Q: What does HSE give for the (11-20) facet of rhombohedral AgAuBaMg (R3m, no. 160) (9.5 Å thick)?
A: The DOS within ~0.2 eV of EF is 0.448 states/eV per atom.

Task: estimate the HSE result for the (11-20) facet of rhombohedral LuO3Y (R3c, no. 161) (11.4 Å thick).
Answer: computed electronic band gap 4.64 eV

Q: What does rev-vdW-DF2 give for the (100) facet of monoclinic Ge3LaPt (P2/m, no. 10) (8.5 Å thick) (remark: doubtful: it includes the strain energy of another functional's geometry)?
A: The specific surface energy is 1.14 J m-2.

Q: What does GGA-PBEsol give for the (110) facet of tetragonal ScZn4Zr5 (P4/mmm, no. 123) (4.6 Å thick)?
A: The specific surface energy is 1.73 J m-2.

Task: estimate the HSE result for tetragonal Au16In9Pd2 (I4mm, no. 107) (dopants close together) (remark: doubtful: it includes the strain energy of another functional's geometry).
Answer: pair association energy (negative favors association) -0.041 eV

Q: What does r²SCAN give for Ti_Cd in CdGeP2 chalcopyrite (1 in every 8 substituted)?
A: The substitution energy E_sub is -0.31 eV.

Task: estimate the r2SCAN+rVV10 result for Mn_Fe in tetragonal FeInPd6 (P4/mmm, no. 123) (1 in every 4 substituted).
Answer: DOS within ~0.4 eV of EF 0.673 states/eV per atom, spin polarization near the Fermi level -13.09 %, net spin magnetisation per cell 18.43 μB and largest local magnetic moment (spin contribution) 4.204 μB

Task: estimate the PET-MAD-S 1.6 (machine-learned potential) result for the (110) surface of Pd4SiP (I41/amd) (8.0 Å film).
Answer: specific surface energy 1.11 J m-2

Q: What does MS-B86bl give for a (001) film of BiClF2 (approximately 14 Å thick, indexed in the unit cell of the ordered structure)?
A: The ionisation energy is 7.91 eV.

Task: estimate the optB88-vdW result for H_i^{×} in orthorhombic ordered V3W0.5Mo0.5 (Amm2, no. 38) (32-atom supercell, elemental reference states) (remark: doubtful: it includes the strain energy of another functional's geometry).
Answer: formation energy -0.12 eV

Q: What does r²SCAN give for Hg_Al (site 4 of 4) in trigonal Al4As3Ga2P3 (P3m1, no. 156) (1 in every 16 substituted)?
A: The unit-cell edge length a is 3.933 Å, the unit cell dimension c is 19.53 Å, the average bond length at the dopant site (4 nearest neighbors) is 2.531 Å and the ΔV_atom/V_atom is 0.781 %.

Q: What does r2SCAN+rVV10 give for a sheet of monoclinic Mo2S3Te3W (Cm, no. 8) (1 layer thick)?
A: The me* is 0.59 m_e.